| Crystal | Case | Functional | Remark | Result |
|---|---|---|---|---|
| PH3 on p(2×1)-O/W(110), 0.5 ML O in threefold hollows | coverage 0.88 × 10¹⁴ cm⁻², molecular state | RPBE | at best metastable, as a reacted form is lower in r2SCAN+rVV10 | shortest bond from adsorbate P to surface W 2.53 Å |
| bare Rh(111) | surface Rh atom (bonded to 9 Rh, and to C and Si of the adsorbate; 0.3 Å above the adsorbate-free surface's top heavy atom) beside reacted SiMe3Cl (split into C2H6Si (on Rh), CH3 (on Rh) and Cl (on Rh)), coverage 1.01 per nm² | PBEsol ΔSCF on r2SCAN+rVV10 geometries | its lab check passed, but had no case like this; other products may be lower | core-level Rh 3d5/2 binding energy (from the Fermi level, calibrated to one measured line) 307.21 eV; core-level Rh 3d5/2 binding-energy shift (relative to the substrate's own line) 0.00 eV |
| a-InGaZnO (In:Ga:Zn = 2:2:1) | O atom (bonded to 1 In, 2 Ga and 1 Zn; 3.52 Å from the defect) at interstitial H (charge +1; as a hydroxyl; nearest metals Ga at 2.4 Å, Zn at 2.6 Å, In at 2.7 Å, Ga at 2.8 Å and In at 2.9 Å) | r2SCAN | such values missed their lab check; a learned potential made the glass | quadrupole coupling C_Q of ¹⁷O -2.44 MHz; field-gradient asymmetry η 0.76 |
| Ti-substituted InGaZnO4 (R3m, 25% of the In sublattice, 3.1×10²¹ cm⁻³) | ordered uncharged dopants in a crystal with separate gallium and zinc layers, r2SCAN-optimized lattice of the undoped material, spin-orbit effects ignored | LAK on r2SCAN geometries | not checked against measurements; dopant states pin the Fermi level, so the carrier count is an estimate | mean energy of the second-lowest majority-spin Ti d level in the conduction band (above the valence band edge) 3.73 eV; bottom of the second-lowest majority-spin Ti d level in the conduction band (above the valence band edge) 3.55 eV; top of the second-lowest majority-spin Ti d level in the conduction band (above the valence band edge) 3.83 eV; filling of the second-lowest majority-spin Ti d level in the conduction band 0.0 %; share on Ti of the second-lowest majority-spin Ti d level in the conduction band 81 % |